{"compound": "Mn7Fe", "space_group": "Fm-3m", "system": "(100) surface", "method": "DFT (r2SCAN)", "surface energy γ [J/m2]": 1.95}
{"compound": "KHgI3", "space_group": "Pna2_1, #33", "method": "r²SCAN+rVV10", "computed band gap E_g [eV]": 2.29}